Simulation summary

Within HSE06 on r²SCAN geometries, a Ga atom (bonded to 4 O; 2.83 Å from the defect) at interstitial H (charge -1; as a hydroxyl; nearest metals Ga at 2.3 Å, Ga at 2.8 Å, In at 3.3 Å, In at 3.3 Å and In at 3.6 Å) in amorphous phase of InGaZnO4 (270 K/ps quench) (remark: such values missed their lab check; a learned potential made the glass; metals trap two of the electrons, and in HSE06 such forms are almost never as stable as charge +1) is found to have a C_Q(⁷¹Ga) of 32.4 MHz.